{"formula": "4H-SiC", "sg": "P63mc", "case": "Na on Si's site, 4H polytype, quasi-cubic (k) Si site, charge -3, no free-carrier scattering, averaged over directions", "xc": "PBEsol (partly with r2SCAN force constants) + T-matrix and Boltzmann transport", "remark": "the same calculation in r2SCAN missed its lab check on dopants that give free carriers; the defect's scattering is probably a little low; from a small supercell, whose images affect the defect strongly", "threshold defect concentration (lowering the lattice thermal conductivity at 300 K by 10%) [cm⁻³]": 5e+18, "threshold defect concentration (lowering the lattice thermal conductivity at 300 K by 50%) [cm⁻³]": 9.7e+19}